Computed values

Formula, Space group, Case, Theory, Remark, Result
Mg₃WN₄, "Pmn2₁, #31", (110)-oriented surface, DFT (r2SCAN), -, surface energy γ 1.28 J m⁻²
weberite-type La₃TaO₇, -, (101)-oriented surface, DFT (r2SCAN), may be polar, surface energy γ 1.14 J m⁻²
Ba₇ZrTa₁₆O₄₈, "P1, #1", -, DFT (PBEsol), -, net magnetization 0.00 μB per atom
In3AlAs4, I-42m, -, DFT (r2SCAN), -, bulk modulus 62 GPa
BaIn₂P₂, "P2₁/m, #11", (001)-oriented surface, the study of adsorption in HSE06 (starting from r²SCAN+rVV10's structures), -, ΔE_ads(CO) at the HSE06 level -0.18 eV
LaIr₂Ge₂, "P4/nmm, #129", -, DFT (r2SCAN), -, volume per atom 18.7 A^3/atom
LiTaN₂, "R-3m, #166", -, DFT (r2SCAN), -, E_form -1.23 eV per atom
LiCuIn₂Se₄, "I-4, #82", (101)-oriented surface, r²SCAN+rVV10, -, surface energy γ 0.55 J m⁻²
SrZrSiO₅, "C2/c, #15", -, r²SCAN+rVV10, -, E_form -3.48 eV per atom
Nb₈Rh, "I4/mmm, #139", (301)-oriented surface, DFT (r2SCAN), -, surface energy γ 2.37 J m⁻²
Th₃OsTe₂, "C2/m, #12", -, r²SCAN+rVV10, -, crystal density 10.26 g/cm^3; formation energy ΔEcp relative to the most competing phases -37 meV per atom; atomization energy per atom 6.46 eV per atom; total density of states (TDOS) at EF 0.80 per eV per atom
Ba₂MgAsP, "Cmc2₁, #36", -, DFT (r2SCAN), -, volume per atom 31.6 A^3/atom
DySbTe3, R3m, -, HSE06+D3, -, E_form -0.86 eV per atom
Cu₂HgGeSe₃S, "Cm, #8", -, DFT (r2SCAN), -, E_form -0.32 eV per atom
C6H12O8·H2O, P-1, -, hybrid DFT (HSE06), -, theoretical E_gap 7.23 eV
Ti₃TaN, "Pm-3m, #221", -, DFT (r2SCAN), -, bulk modulus 188 GPa
Zr₃Tc₂In, "P-3m1, #164", -, r²SCAN+rVV10, -, modulus of rigidity (G) 61 GPa; E 162 GPa
MgHf₂Ni₉, "R-3m, #166", -, DFT (r2SCAN), -, net magnetization 0.11 μB per atom
SbS₂, "C2/m, #12", -, r²SCAN+rVV10, -, crystal density 4.30 g/cm^3; formation energy ΔEcp relative to the most competing phases 7 meV per atom; atomization energy per atom 3.24 eV per atom
Cu₁₆Cd₇MnSi₈S₃₂, "Cm, #8", -, hybrid DFT (HSE06), the magnetic order is undecided, maximum on-site magnetic moment 4.34 μB; magnetization 0.05 T
Sc₆RuTe₂, "P-62m, #189", -, DFT (r2SCAN), -, area fraction of {0001} facets in the Wulff shape 0.4 %
Pt₁₅AgB₁₆, "Cm, #8", -, DFT (LDA), -, E_form -0.14 eV per atom
TaNbSe, "P4/nmm, #129", -, r²SCAN+rVV10, -, bulk modulus 85 GPa
Au₂CdIn₂, "P6₃/mmc, #194", -, DFT (r2SCAN), -, crystal density 10.57 g/cm^3; formation energy ΔEcp relative to the most competing phases 27 meV per atom; atomization energy per atom 2.79 eV per atom; total density of states (TDOS) at EF 0.36 per eV per atom
Cu₂₁Ag₁₉, "P1, #1", (011)-oriented surface, RPBE, -, surface energy γ 0.75 J m⁻²
Heusler Ru₂MnSi, "Fm-3m, #225", -, DFT (r2SCAN), -, modulus of rigidity (G) 144 GPa; E 364 GPa
BiSnSe2I, Pnma, -, r²SCAN+rVV10, -, volume per atom 32.3 A^3/atom
Y₃Ni, "Pnma, #62", (010)-oriented surface, DFT (r2SCAN), "on (010), nearest to Ni and Y", r2SCAN activation energy for dissociation of adsorbed H₂O 0.05 eV; r2SCAN energy of H₂O fragments coadsorbed on neighboring sites -3.27 eV; r²SCAN transition state energy for dissociative chemisorption of H₂O -0.954 eV
MnFe₃Al₄, "I4/mmm, #139", -, DFT (r2SCAN), -, modulus of rigidity (G) 57 GPa; E 148 GPa
Ni5Ir3, Cmmm, neutral Ir vacancy, DFT (r2SCAN), -, ΔM_tot per vacancy 6.83 μB
Ti₂Rh₅Al, "Pbam, #55", (041)-oriented surface, DFT (r2SCAN), -, work function 4.79 eV
Mg₃Ag₄Ga, "R-3m, #166", (11-20)-oriented surface, DFT (r2SCAN), -, surface energy γ 0.87 J m⁻²